First-principles data

When tetragonal Mg4VO5 in #87 is calculated with rMS-RPBEl (remark: not the ground state; doubtful: it includes the strain energy of another functional's geometry), the formation energy is -2.41 eV per atom.